SrCu2O3 in Pmmn, +1.6% biaxial strain in the (010) plane, other dimensions held | PBEsol+DMFT | largest persistent d-electron local moment in the paramagnet: 0.798 Bohr magnetons | max. d-shell μ_inst: 0.922 Bohr magnetons
HfZr7C4N in R3m | r²SCAN | volume per atom: 15.7 A^3/atom
α-magnesium pyrovanadate, uniaxial strain ε = -2% along [010] | r2SCANh | calculated minimum vertical band gap: 4.551 eV | strain energy Es: 2.178 meV per atom | longitudinal stress in uniaxial tension (+) or compression (−): -2.990 GPa
Mg1 Pb4 S2 Se3 in R3m, #160 | r²SCAN | volume per atom: 33.8 A^3/atom
Al1 Mg1 Sc1 Te4 in I-4, #82 | SevenNet-0 (machine-learned potential) | volume per atom: 35.0 A^3/atom
ordered In0.5Ga0.5Se in Imma, #74 | r2SCAN-L | density of states within about 0.4 eV of the Fermi energy: 0.347 states/eV per atom
ordered Os2Si1.5Ge1.5 in C222, #21 | HSEsol | calculated minimum vertical band gap: 1.351 eV
AgCN (silver(I) cyanide) in R3m, #160, +1% isotropic strain within the (11-20) plane | HSE06+D3 | calculated energy gap: 4.77 eV
Ga1 Ru8 in I4/mmm, #139, in the unit cell of Cu8Ga | AM05 | density of states within about 0.2 eV of the Fermi energy: 0.698 states/eV per atom
Rh4 Ru1 in R-3m, #166 | HSEsol | density of states within about 0.2 eV of the Fermi energy: 0.879 states/eV per atom
Pt2 Si3 Ti3 V1 in P3m1, #156 | r²SCAN (remark: doubtful: the average over energy may be far from the value at the Fermi level itself, and can even change the other way) | density of states within about 0.2 eV of the Fermi energy: 0.644 states/eV per atom
Na2 Pt1 S2 in Immm, #71, uniaxial strain ε = +1.6% along [010] | optPBE-vdW (remark: doubtful) | effective mass of electrons: 0.42 mₑ
NTe in Cmcm, started as P21/c | rev-vdW-DF2 (remark: doubtful: two programs disagree under rev-vdW-DF2) | formation energy from the elements: 0.81 eV atom⁻¹
Al3 Pd5 in Cmmm, #65 | PBEsol | mass density: 9.000 g/cc | mean nearest-neighbour (NN) spacing: 2.583 Å | unit-cell parameter a: 7.166 Å | unit cell dimension b: 8.010 Å | unit cell dimension c: 3.941 Å | average Pd-site bond length (8 nearest neighbors): 2.677 Å [experiment: Al3 Pd5 (Pbam): density 9.073 g/cm³ (X-ray)]
PbGe4O9 (lead tetragermanate) in C2, #5, uniaxial strain ∥ [100]: +3.6%, transverse dimensions constant | HSE06 | calculated minimum vertical band gap: 5.365 eV
Ir3GaB in R-3m | MACE-MPA-0 (machine-learned potential) | elastic constant C44: 54.18 GPa | VRH Poisson's ratio: 0.327 | polycrystalline longitudinal elastic wave velocity vl: 4.525 km/s | polycrystalline shear wave velocity: 2.295 km/s | elastic Debye temperature θD: 318.9 K
In2 N5 Sc2 Y1 in I4/mmm, #139 | TASK | calculated energy gap: 1.41 eV
BeCd3S2Se2 in R3m | PET-OMAD-S (machine-learned potential) | lowest optical-branch frequency at the BZ center (negative for an imaginary mode): 28.56 cm^-1
K2NiF4-type Ca2GeO4 in I4/mmm, +1.5% biaxial strain in the (001) plane, other dimensions held | B1WC | calculated energy gap: 4.52 eV
C46H26Br6N8O12 in P-1, at 3 GPa | HSE06+D3(BJ) | calculated minimum vertical band gap: 2.245 eV
Hf1 Pd1 S6 Zr1 in P1, #1 | WC (remark: doubtful) | harmonic mean of the directional hole effective masses: 1.270 mₑ
B4 Cr1 W1 in P6/mmm, #191 | PBEsol | mass density: 9.566 g/cc | mean nearest-neighbour (NN) spacing: 1.926 Å | unit-cell parameter a: 2.996 Å | unit cell dimension c: 12.47 Å | average W-site bond length (12 nearest neighbors): 2.392 Å
Ir1 Mo1 Rh1 Ta1 in Pmmm, #47 | HSE06 | elastic Debye temperature θD: 393.8 K
Ag2HgSnS2Se2 in Cm | B3PW91 (remark: doubtful) | median optical excitation energy: 5.067 eV
Ge2 Ni3 Ru3 Si2 in Cm, #8, in the unit cell of Co3Ni3Ge2Si2 | HSE06 | density of states within about 0.2 eV of the Fermi energy: 0.385 states/eV per atom
Cu1 P1 S3 in P4_2/mnm, #136, P = 3 GPa | GAM | harmonic mean of the directional hole effective masses: 1.530 mₑ
Mg3 Mn1 O4 in Pmmm, #47 | PBEsol+SOC | largest atomic spin magnetic moment: 4.317 Bohr magnetons | max. abs. orbital moment on a single atom: 0.001 Bohr magnetons
CaYCo2Si in Imm2 | LDA | density of states within about 0.2 eV of the Fermi energy: 0.663 states/eV per atom
CaB2S4 in I4/m | r²SCAN | volume per atom: 18.7 A^3/atom
As3 Ga7 P2 Sb2 in Cm, #8 | PET-OMat-S (machine-learned potential) | formation energy from the elements: -0.27 eV atom⁻¹
B2Al3P5 in R3m | mBJ | calculated energy gap: 1.71 eV
Cu4 In3 Ni4 Pd1 in P3m1, #156 | HSE06 | formation energy from the elements: -0.07 eV atom⁻¹